PBEsol predicts that Mg3ZnS3Se (Pmm2) (-1% biaxial strain in the (001) plane) has an average volume per atom of 22.3 Å³ per atom.
PBE gives intermetallic Fe$_{6}$Co$_{6}$PtNi (P4mm, no. 99) (at 8 GPa) a lattice parameter along the a axis of 2.814 Å, a unit-cell edge length c of 20.09 Å, a theoretical density of 9.840 g cm⁻³, an avg. NN distance r$_{NN}$ of 2.426 Å, a distance from platinum to the closest atom in its first coordination shell of 2.631 Å and a d$_{max}$ from Pt to its first coordination shell of 3.029 Å.
PBEsol gives MnNiAgGe (F-43m) a theoretical density of 8.814 g cm⁻³, an avg. NN distance r$_{NN}$ of 2.621 Å, a lattice parameter along the a axis of 6.052 Å and a mean bond length between the Ni site and its 8 nearest neighbours of 2.621 Å.
PW91 predicts that KCuH2O2 (C2) (at 5 GPa) (remark: doubtful) has a harmonic mean of the directional hole effective masses of 3.760 m₀.
HSE06@PBE predicts that Ga$_{7}$InSe$_{4}$S$_{4}$ (Cm, no. 8) (+2% uniaxial strain along [010], other dimensions held) has a calculated min. direct gap of 1.618 eV.
RPBE gives SnCd$_{4}$SiO$_{8}$ (I$\bar{4}$, no. 82) (+1.5% uniaxial strain along [001]) an average volume per atom of 16.2 Å³ per atom.
PET-OMAD-S (machine-learned potential) predicts that C54 titanium disilicide (+2.4% uniaxial strain along [100]) has a strain energy of 6.811 meV atom⁻¹ and a σ (uniaxial, tension positive) of 6.446 GPa.
r2SCAN gives CLYC (CLYC) (at 6 GPa) a static relative permittivity of 6.5.
PBE gives chromium gallium oxide (Cr$_{3}$GaO) (Pm$\bar{3}$m, no. 221) (at 10 GPa) an average DOS within approximately ±0.2 eV of the Fermi level of 0.925 states/eV per atom.
PBEsol predicts that Cd3SSeTe (Cc) has an average electron effective mass of 0.06 m₀.
PBE+U gives CsMnSnO4 (Pna21) a heat of formation of -1.86 eV per atom.
PBEsol predicts that manganese platinum cobalt boride (MnPt$_{2}$CoB$_{2}$) (Cm, no. 8) has a distance from boron to the closest atom in its first coordination shell of 1.923 Å and a d$_{max}$ from B to its first coordination shell of 1.923 Å.